Calculated properties

r²SCAN gives CsVCl₆ (space group F4̄3m) a calculated smallest direct gap of 1.147 eV.